Compound  Symmetry  Functional  Computed smallest valence-to-conduction band gap at the same k-point [eV]
ScGeTe₃  P3̄1m  HSE06+D3(BJ)  1.220